Simulation summary

Calculations on an Al atom (bonded to 2 C and Cl, and to O of the surface) of intact adsorbed AlMe2Cl on hydroxylated (0001) surface of α-Al2O3 with a bridging OH density of 15.3 nm⁻² (coverage 0.73 × 10¹⁴ cm⁻²) with PBEsol ΔSCF on r2SCAN+rVV10 geometries (remark: its lab check passed, but had no case like this; its calibration, in a metal, may not carry over) yield a binding energy E_b of the aluminum 2p3/2 level with respect to the vacuum level of the surface without adsorbates (calibrated to one measured line) of 77.43 eV.